Calculated properties

We ran DFT (PBEsol) on V4N5 (space group P63/mmc) and found that its calculated VBM–CBM gap is 0.00 eV.

We ran r2SCAN+U on praseodymium copper oxide (Pr4Cu4O11) (space group P2/m) (remark: 4f levels left out) and found that its calculated VBM–CBM gap is 0.83 eV.

When Co4Be16Al3 (space group P-43m) is calculated with DFT (r2SCAN), the calculated VBM–CBM gap is 0.14 eV.

When potassium lithium silicide (K3LiSi4) (space group Pnma) is calculated with DFT (r2SCAN), the calculated VBM–CBM gap is 1.94 eV.

We ran hybrid DFT (HSE06) on rubidium zinc indium phosphide (RbZnIn2P3) (space group P4_2/mmc) and found that its calculated VBM–CBM gap is 1.13 eV.

When silver bismuth sulfide (AgBiS2) (space group P3_121) is calculated with hybrid DFT (HSE06), the calculated VBM–CBM gap is 1.55 eV. As measured, AgBiS2 (phase not stated) has a band gap of 0.9 eV (reflectivity).

We ran hybrid DFT (HSE06) on CO2B2F6 (space group P-1) and found that its calculated VBM–CBM gap is 9.40 eV.

We ran HSE06 with spin-orbit coupling on Sn2CdGeSe4 (space group R3m) and found that its calculated VBM–CBM gap is 0.98 eV.

When AlY2TeSeBr3Cl2 (space group C2) is calculated with hybrid DFT (HSE06), the calculated VBM–CBM gap is 3.61 eV.

We ran HSE06+D3 on CuNb2HSe2S2 (space group Pmma) and found that its calculated VBM–CBM gap is 0.76 eV.

When KBa11Ru3OsH24O3F (space group Pm) is calculated with hybrid DFT (HSE06), the calculated VBM–CBM gap is 3.14 eV.

When BeBPS (space group R3m) is calculated with hybrid DFT (HSE06), the calculated VBM–CBM gap is 2.67 eV.

We ran HSEsol on Hg2WO4 (space group C2/c) and found that its calculated VBM–CBM gap is 3.01 eV.

When Rb2HgZn2GeTe6 (space group C2/c) is calculated with hybrid DFT (HSE06), the calculated VBM–CBM gap is 1.27 eV.

We ran hybrid DFT (HSE06) on neodymium cadmium telluride (Nd2CdTe4) (space group Fd-3m) (remark: 4f levels left out) and found that its calculated VBM–CBM gap is 0.49 eV.

We ran DFT (r2SCAN) on ScSbTe (space group P4/nmm) and found that its calculated VBM–CBM gap is 0.00 eV.